DFT results

At the r2SCAN level, boron at the Σ5 (210)[001] symmetric tilt grain boundary in bcc molybdenum (substituting on the most compressed Mo site, one solute atom per 0.89 nm²) (remark: this method missed its lab check) shows a segregation energy from interstitial solution in bulk molybdenum (negative when the solute is bound) of -1.02 eV.